Cd(OH)F (P6_3mc) was studied in HSE06, where its theoretical least direct gap equals 3.89 eV.
the titanium platinum silicide TiPt5Si (Cmcm) was studied in r2SCAN, where its volume equals 15 Å³ per atom.
Within r2SCAN, the (11-20) surface plane of nickel gallium antimonide Ni3GaSb (P-6m2) is found to have an adsorption energy of H by r2SCAN of -0.68 eV, an adsorption energy of CH3 by r2SCAN of 0.53 eV and an adsorption energy of H less that of CH3 by r2SCAN of -1.21 eV.
the hafnium indium carbide Hf4In3C2 (P-6m2) was studied in r2SCAN, quasi-harmonic to first order, where its mean linear thermal expansion at 300 K by r2SCAN equals 7.4 10⁻⁶/K, its mean linear thermal expansion from 300 to 1000 K by r2SCAN equals 8.0 10⁻⁶/K, its mean Grüneisen parameter at 300 K by r2SCAN equals 1.38, its thermal pressure coefficient at 300 K by r2SCAN equals 2.70 MPa/K, its thermal expansion along a at 300 K by r2SCAN equals 7.5 10⁻⁶/K and its thermal expansion along b at 300 K by r2SCAN equals 7.5 10⁻⁶/K.
Within r2SCAN, the zirconium tantalum carbide ZrTa2C3 (P-3m1) is found to have a shear modulus of 216 GPa and a Young's modulus of 523 GPa.
Y2ScO3(OH)Se (R-3m) was studied in r2SCAN+rVV10, where its density equals 4.91 g/cm³, its energy above competing phases equals 99 meV/atom and its cohesive energy equals 6.35 eV/atom.
the barium telluride Ba4Te3 (Pm-3m) was studied in r2SCAN+rVV10, where its bulk modulus equals 26 GPa.
The (0001) surface plane of PdHf8C4Br8 (P3m1) was studied in the study of adsorption in HSE06 (starting from r2SCAN's structures), where its adsorption energy of H by HSE06 equals 0.64 eV.
K2HfGeO5 (P4/nmm) was studied in r2SCAN, where its density equals 4.78 g/cm³, its energy above competing phases equals 64 meV/atom and its cohesive energy equals 5.40 eV/atom.
Within an optimally tuned hybrid (PBE-based), ThTi2O6 (P-31m) is found to have a tuned share of exact exchange at short range of 22.4 % and a spread of the Wannier function that it's tuned on of 1.13 Å².
LiAlSiO4 (I-4) was studied in DD-r2SCANH, where its excess of the least direct gap over the band gap by DD-r2SCANH equals 0.40 eV.
HgF2·H2O (P2_1/m) was studied in r2SCAN+rVV10, where its volume equals 10 Å³ per atom.
Within r2SCAN, Pb2VO4 (P42/mbc) is found to have a net magnetic moment of 0.1 μB per atom.
CaPtAl (Pnma) was studied in r2SCAN, where its formation energy equals -1.0 eV per atom.
Within r2SCAN, NaCu4Rh8O16 (P-6m2) is found to have a density of 6.18 g/cm³, an energy above competing phases of 58 meV/atom, a cohesive energy of 4.52 eV/atom and a states at Fermi level of 0.44 per eV per atom.
the magnesium indium chloride Mg3In2Cl8 (P6_3mc) was studied in r2SCAN+rVV10, where its bulk modulus equals 14 GPa.
Ti2V2AlC3 (P63/mmc) was studied in r2SCAN, where its bulk modulus equals 210 GPa.
The (110) surface plane of Ni2ZnGa intermetallic (Fm-3m) was studied in r2SCAN (remark: on (110), next to Ni), where its barrier to splitting adsorbed H2 in r2SCAN equals 0.02 eV, its transition-state energy for splitting H2 in r2SCAN equals -0.12 eV and its energy of H2's fragments side by side in r2SCAN equals -0.92 eV.
Within r2SCAN+D4, GeSi4As (R-3m) is found to have a formation energy of 0.0 eV per atom.
Within RPBE, the (010) surface plane of Re3Co intermetallic (Pmmn) is found to have an adsorption energy of N by RPBE of -1.22 eV.
Ba4Sr4Y4Al3SiO17N2F (Cm) (gap: HSE06, wavelength: 589, thickness: 500) was studied in an independent-particle absorption spectrum (r2SCAN, shifted to HSE06's gap), where its theoretical height of the onset of absorption above the band gap equals 0.74 eV, its refractive index at 589 nm equals 1.97 and its birefringence at 589 nm equals 0.020.
Within r2SCAN, the (110) surface plane of Cd12As7Te2 (C2/m) is found to have a surface energy of 0.4 J/m².
corundum-type In2S3 was studied in PBEsol, where its binding energy of a hydrogen-like donor equals 2.65 meV, its orbital radius of a hydrogen-like donor equals 135.7 Å, its binding energy of a hydrogen-like acceptor equals 33.54 meV, its orbital radius of a hydrogen-like acceptor equals 10.4 Å and its static permittivity that screens a point charge equals 20.1.
Within r2SCAN, Mn3FeNiBi2 intermetallic (Ima2) is found to have a shear modulus of 34 GPa and a Young's modulus of 86 GPa.